{"compound": "rock-salt GaTe", "space_group": "Fm-3m", "system": "+6.75% shear strain between [001] and [110]", "method": "HISS", "remark": "doubtful", "strain-induced change in total energy [meV atom⁻¹]": 1.128}
{"compound": "wurtzite cadmium(II) selenide", "space_group": "P6_3mc", "system": "-2.25% [11-20] uniaxial strain, lateral dimensions fixed", "method": "MACE-MPA-0 (machine-learned potential)", "strain-induced change in total energy [meV atom⁻¹]": 2.798, "σ (uniaxial, tension positive) [GPa]": -1.329}
{"compound": "RuLuNaH6", "space_group": "F-43m", "system": "[110]–[001] shear strain: +6.75%", "method": "GGA-PBEsol", "strain-induced change in total energy [meV atom⁻¹]": 6.528, "shear component of the stress tensor [GPa]": 3.478}
{"compound": "AlScN2", "space_group": "P4/mmm", "system": "biaxially strained by +3.6% in the (001) plane", "method": "WC", "strain-induced change in total energy [meV atom⁻¹]": 31.43, "average in-plane stress (tensile positive) [GPa]": 13.06}
{"compound": "NbRb3SeTe3", "space_group": "R3m", "system": "biaxially strained by -1.2% in the (0001) plane", "method": "PET-MAD-S 1.6 (machine-learned potential)", "strain-induced change in total energy [meV atom⁻¹]": 0.828, "average in-plane stress (tensile positive) [GPa]": -0.262}
{"compound": "VPd3", "space_group": "Pm-3m", "system": "+2.25% uniaxial strain along [111], other dimensions held", "method": "PET-OMat-S (machine-learned potential)", "remark": "not the ground state", "strain-induced change in total energy [meV atom⁻¹]": 7.086, "σ (uniaxial, tension positive) [GPa]": 6.560}
{"compound": "cubic TiS2", "space_group": "Fd-3m", "system": "-1.5% biaxial strain in the (110) plane", "method": "PET-MAD-S 1.6+D3(BJ) (machine-learned potential)", "strain-induced change in total energy [meV atom⁻¹]": 3.363, "average in-plane stress (tensile positive) [GPa]": -1.906}
{"compound": "ZnHg2SeTe2", "space_group": "Imm2", "system": "-3.6% uniaxial strain parallel to [100]", "method": "CAM-B3LYP", "strain-induced change in total energy [meV atom⁻¹]": 7.606, "σ (uniaxial, tension positive) [GPa]": -2.177}
{"compound": "tungstenite (tungsten(IV) sulfide)", "space_group": "P6_3/mmc", "system": "+0.75% uniaxial strain parallel to [11-20]", "method": "vdW-DF-cx", "strain-induced change in total energy [meV atom⁻¹]": 0.714, "σ (uniaxial, tension positive) [GPa]": 1.703}
{"compound": "Cd4HgS4Te", "space_group": "Imm2", "system": "+1% biaxial strain in the (001) plane", "method": "PET-OMat-S (machine-learned potential)", "strain-induced change in total energy [meV atom⁻¹]": 0.767, "average in-plane stress (tensile positive) [GPa]": 0.436}
{"compound": "Mg3BN3", "space_group": "P4/mmm", "system": "+2% biaxial strain in the (001) plane, other dimensions held", "method": "GGA-PBEsol", "strain-induced change in total energy [meV atom⁻¹]": 7.336, "average in-plane stress (tensile positive) [GPa]": 5.342}
{"compound": "In3AlP4", "space_group": "P-43m", "system": "-3% [111] uniaxial strain, lateral dimensions fixed", "method": "r²SCAN", "strain-induced change in total energy [meV atom⁻¹]": 9.828, "σ (uniaxial, tension positive) [GPa]": -4.371}
{"compound": "zinc-blende CdTe", "space_group": "F-43m", "system": "+3% uniaxial strain along [001], other dimensions held", "method": "Stillinger-Weber (force field)", "strain-induced change in total energy [meV atom⁻¹]": 4.192, "σ (uniaxial, tension positive) [GPa]": 1.284}
{"compound": "SbSO", "space_group": "I4/mmm", "system": "+2% uniaxial strain parallel to [110]", "method": "HISS", "strain-induced change in total energy [meV atom⁻¹]": 4.552, "σ (uniaxial, tension positive) [GPa]": 4.216}
{"compound": "ScRbTe2", "space_group": "R-3m", "system": "+0.5% uniaxial strain parallel to [1-100]", "method": "r²SCAN", "strain-induced change in total energy [meV atom⁻¹]": 0.126, "σ (uniaxial, tension positive) [GPa]": 0.234}
{"compound": "rock salt gallium mononitride", "space_group": "Fm-3m", "system": "-1% uniaxial strain parallel to [001]", "method": "rSCAN", "strain-induced change in total energy [meV atom⁻¹]": 1.041, "σ (uniaxial, tension positive) [GPa]": -3.490}